DFT results

r2SCAN gives MgGa2SiN4 (I-42m) a volume of 11.0 Å³ per atom.
PBEsol gives SrAgGa3 (I4mm) a volume of 20.8 Å³ per atom.
PET-OMat-S (machine-learned potential) gives Ta2NiAl3 (R-3m) a volume of 14.8 Å³ per atom.
r2SCAN predicts that CaBiSbTiO6 (R3) has a mean electronic relative permittivity of 5.233 and a long-wavelength refractive index (mean over directions) of 2.288.
SevenNet-l3i5 (machine-learned potential) gives Tl2CdPbBr6 (R3) an elastic constant C44 of 5.55 GPa, a Poisson's ratio (Hill average) of 0.424, a longitudinal speed of sound in a polycrystal of 2.130 km/s, a transverse speed of sound in a polycrystal of 0.775 km/s and an elastic Debye temperature of 78.55 K.
HISS predicts that ZnSnSb2 (I-42d) (-3% uniaxial strain along [110]) has a theoretical smallest direct gap of 0.753 eV. When unstrained ZnSnSb2 (chalcopyrite, I-42d) is measured, the band gap is 0.4 eV.
r2SCAN gives TaNi5 (P-62m) (-4.5% uniaxial strain along [0001], other dimensions held) a lowest optical phonon at the zone centre (negative if imaginary) of 158.6 cm⁻¹.
HSE06 predicts that CaGa2B2O7 (R32) (at 2 GPa) has a theoretical smallest direct gap of 5.892 eV.